r²SCAN predicts that a-Ge₁₁Sb₂₅Se₆₄ (at.%) (remark: a learned potential made the glass) has a dielectric constant κ (static) of 17.4.
HSE gives a-Ge₂₅S₇₅ (at.%) (remark: a learned potential made the glass) a calculated E_g excluding tail states of 3.12 eV.
r2SCAN with HSE06's shift gives a-Ge₄₀As₂₅Te₅Se₃₀ (at.%) (remark: a learned potential made the glass; this method failed a lab check: Tauc gap, between like materials) a calculated Tauc optical gap of 0.613 eV.
r²SCAN gives amorphous Nb73Ge27 oxide (remark: a learned potential made the glass) a dielectric constant κ (static) of 16.0.
r2SCAN with HSE06's shift gives a-Si₁₀B₅₄N₃₆ (at.%, 2.648 g/cm3) (remark: a learned potential made the glass; this method failed a lab check: refractive index) a refractive index at a wavelength of 633 nm of 2.751.
r²SCAN gives a-Ge₁₂Si₁₅Te₃₈Se₃₅ (at.%) (remark: a learned potential made the glass) a dielectric constant κ (static) of 12.1.
HSE predicts that amorphous SiO2-TiO2 (molar ratio 91:9) (remark: a learned potential made the glass) has a calculated band gap E_g including band-tail states of 5.78 eV.
a learned potential gives amorphous Si20As5S75 a mass density ρ_m of 1.859 g/cm^3, an atom density of 33.51 atoms/nm³ and a mean coordination number of 2.463.
r2SCAN+rVV10 predicts that amorphous Zn67Mg25Ge8 oxide (remark: a learned potential made the glass) has a material density of 4.851 g/cm^3, a Young's modulus E of 97.6 GPa, an average cation coordination number of 4.23, an average bond distance of 1.972 Å and a formation energy E_f of -1.89 eV per atom.
r2SCAN with HSE06's shift predicts that a-Ge₄₇Sb₁₃Se₄₀ (at.%) (remark: a learned potential made the glass) has a refractive index at a wavelength of 1550 nm of 4.130.
r2SCAN with HSE06's shift predicts that amorphous Sn64In36 oxide (remark: a learned potential made the glass) has a refractive index at a wavelength of 633 nm of 2.093.
r2SCAN with HSE06's shift predicts that a-Ge₂₇Sb₁₅Te₂₉Se₂₉ (at.%) (remark: a learned potential made the glass; this method failed a lab check: Tauc gap, between like materials) has a calculated Tauc optical gap of 0.924 eV.
HSE gives a-Ge₂₄As₁₈Te₁₃.₉Se₄₄.₁ (at.%) (remark: a learned potential made the glass) a calculated E_g excluding tail states of 1.84 eV.
r2SCAN with HSE06's shift predicts that a-Ag₁₀Ge₁₇Se₄₅S₂₈ (at.%) (remark: a learned potential made the glass; this method failed a lab check: Tauc gap, between like materials) has a calculated Tauc optical gap of 1.48 eV.
r2SCAN with HSE06's shift predicts that a-Hf₀.₅₄Si₀.₃₉Al₀.₀₇O₀.₇₈₆N₀.₇₈₆ (remark: a learned potential made the glass) has a calculated Tauc optical gap of 3.78 eV and a refractive index at a wavelength of 633 nm of 2.185.
r²SCAN predicts that amorphous Sb46Se54 (remark: a learned potential made the glass) has a dielectric constant κ (static) of 28.4.